First-principles data

Al2PAs (space group No. 8), V_Al (q = 0) center (site 2 of 6), supercell size: 48 atoms, reference: pure elements by DFT (PBEsol) => formation enthalpy 4.32 eV